Simulation summary

Crystal; Symmetry; Case; Functional; Remark; Result
NbNOF6; P-1; -; r²SCAN+rVV10; -; mean atomic volume 13.2 Å³ per atom
SrC6F; P-6m2; -; PBEsol; -; "phonon-limited resistivity along the most conductive direction at room temperature 5.05 μΩ·cm; ρ_max/ρ_min over crystal directions 12.06; phonon-limited electrical resistivity at 77 K from the Ziman formula 1.06 μΩ·cm; phonon-limited temperature coefficient of resistivity α (300 K) 0.537 % per K; Drude relaxation time at room temperature 29.4 fs; unscreened plasma energy ħω_p calculated with the PBEsol functional 4.78 eV"
MnGa2Al2; Pn-3m; double counting: fixed, bands: r2scan, kelvin: 600; r²SCAN+DMFT at 600 K with a fixed double counting, paramagnetic, with an assumed rate for phonons; with mostly assumed scattering; DMFT-calculated specific electrical resistance at 600 K 80 μΩ·cm
Ta3Tc (110); P4/mmm; -; r2SCAN; -; work function φ 4.65 eV